First-principles data

- Li₂PtH₆ [Fm3̄m], (111) surface, 7.6 Å film: DFT-HSE06 γ_surf 0.1 J/m^2